DFT results

Compound, Symmetry, Functional, Result
LiGe3SbTe5, "R3m, no. 160", r2SCAN+rVV10 shifted to the HSE06 gap, refractive index n (λ → ∞) 5.47; high-frequency dielectric constant 29.9; optical constant n at 589 nm 6.26; double refraction at long wavelengths 0.517; birefringence at 589 nm 2.060; direct optical absorption onset E_onset at 1 μm⁻¹ 1.07 eV
AuGe(PO4)2, C2/m, r2SCAN shifted to the HSE06 gap, refractive index n (λ → ∞) 1.87; high-frequency dielectric constant 3.48; optical constant n at 589 nm 2.15; double refraction at long wavelengths 0.124; birefringence at 589 nm 0.387; direct optical absorption onset E_onset at 1 μm⁻¹ 2.24 eV
Rb3Co2F9, "C2, no. 5", r2SCAN+U shifted to the HSE06 gap, refractive index n (λ → ∞) 1.54; high-frequency dielectric constant 2.38; optical constant n at 589 nm 1.57; double refraction at long wavelengths 0.010; birefringence at 589 nm 0.011; Abbe number 32
SrCrTeO6, "P312, no. 149", r2SCAN shifted to the HSE06 gap, refractive index n (λ → ∞) 1.93; high-frequency dielectric constant 3.71; optical constant n at 589 nm 1.98; double refraction at long wavelengths 0.122; birefringence at 589 nm 0.144; Abbe number 20